{"compound": "C₈H₁₈N₄O₄", "space_group": "P2₁/c, No. 14", "method": "r2SCAN+rVV10", "hole mass (at 2° from the normal to the bc plane) [m_e]": 4.3, "hole mass (along b) [m_e]": 25, "hole mass (at 2° from c) [m_e]": 32}
{"compound": "CaMg30CrO32", "space_group": "P4/mmm", "method": "r2SCAN+U", "nearest neighbours (Mg–O) [Å]": 1.99, "nearest neighbours (Cr–O) [Å]": 2.09, "nearest neighbours (Ca–O) [Å]": 2.22}
{"compound": "BaSiTeO₆", "space_group": "P3̄1c, No. 163", "method": "r2SCAN shifted to the HSE06 gap", "refractive index at long wavelengths": 1.77, "electronic permittivity": 3.13, "refractive index at 589 nm": 1.79, "birefringence at long wavelengths": 0.035, "birefringence at 589 nm": 0.038, "Abbe number": 52}
{"compound": "K3Li2PtF9", "space_group": "P-3m1", "method": "r2SCAN", "energy above hull [meV/atom]": 22, "cohesive energy [eV/atom]": 3.93, "density [g/cm³]": 4.05, "formation energy with spin-orbit coupling [eV/atom]": -2.653}
{"compound": "Na₄Sc₃US₈", "space_group": "R3̄m, No. 166", "method": "r2SCAN", "formation energy [eV/atom]": -1.93}
{"compound": "C₈H₂₀Br₄N₂Pb", "space_group": "P2₁/c, No. 14", "method": "r2SCAN+rVV10", "theoretical least direct gap with spin-orbit coupling [eV]": 1.98}
{"compound": "Y₄PtAg", "space_group": "F4̄3m, No. 216", "method": "r2SCAN", "remark": "metallic, and in good metals electrons carry most of the heat", "bulk over shear modulus": 2.41, "longitudinal sound speed [km/s]": 3.78, "transverse sound speed [km/s]": 1.95, "mean sound speed [km/s]": 2.19, "Debye temperature [K]": 219, "minimum lattice thermal conductivity [W/(m K)]": 0.49}
{"compound": "W₂NCl₈", "space_group": "P1̄, No. 2", "method": "r2SCAN+U+rVV10", "mean Bader charge (W) [e]": 2.46, "mean Bader charge (N) [e]": -1.06, "mean Bader charge (Cl) [e]": -0.48}
{"compound": "KEr(SeO₄)₂", "space_group": "P3̄, No. 147", "method": "r2SCAN", "hole mass (in the ab plane) [m_e]": 12, "hole mass (along c) [m_e]": 9.7}
{"compound": "PbCd₂Br₆", "space_group": "C2/m, No. 12", "method": "r2SCAN+rVV10", "electrons per atom (filled shells, Pb 6s)": 2.0, "band centre from the valence band top (filled shells, Pb 6s) [eV]": -6.42, "electrons per atom (filled shells, Pb 6p)": 1.4, "electrons per atom (filled shells, Cd 4d)": 10, "band centre from the valence band top (filled shells, Cd 4d) [eV]": -7.56, "electrons per atom (filled shells, Br 4p)": 5.5}
{"compound": "AgIr(SO₄)₂", "space_group": "C2/m, No. 12", "system": "193Ir Mössbauer spectrum", "method": "r2SCAN", "isomer shift against Ir metal (Ir) [mm/s]": -2.85}
{"compound": "C₃₂H₃₆Br₂N₄", "space_group": "P1̄, No. 2", "method": "r2SCAN+rVV10", "energy above hull [meV/atom]": 172, "cohesive energy [eV/atom]": 4.83, "density [g/cm³]": 1.61}
{"compound": "Li₂SrSiO₄", "space_group": "I4̄2m, No. 121", "method": "r2SCAN", "r2SCAN gap without the coupling [eV]": 5.93}
{"compound": "Mg₂AuZn₆", "space_group": "C2/m, No. 12", "method": "r2SCAN", "colour CIELAB (L*)": 86, "colour CIELAB (a*)": 3, "colour CIELAB (b*)": -2, "colour CIELAB (C*)": 4}
{"compound": "MnScF₅", "space_group": "C2/c, No. 15", "method": "r2SCAN+U", "electron mass (at 2° from c) [m_e]": 2.4, "electron mass (along b) [m_e]": 5.5, "electron mass (at 2° from the normal to the bc plane) [m_e]": 7.6}
{"compound": "Mo₂IrPt", "space_group": "Pmm2, No. 25", "system": "193Ir Mössbauer spectrum", "method": "r2SCAN", "isomer shift against Ir metal (Ir) [mm/s]": 0.98}